DFT results

## MgSrBa [F$\bar{4}$3m, No. 216], at the lattice parameters of BaSrIn
r2SCAN results
calculated band gap: 0.0 eV

## TlRuIrSc$_{3}$ [I4/mmm, No. 139]
HISS results
calculated band gap: 0.0 eV

## IrNbMoTi [F$\bar{4}$3m, No. 216], at the lattice parameters of TiTaNbIr
HSE06 results
calculated band gap: 0.0 eV

## SnSeTe [P$\bar{3}$m1, No. 164], at the lattice parameters of TiSeTe
rVV10 results
calculated band gap: 0.0 eV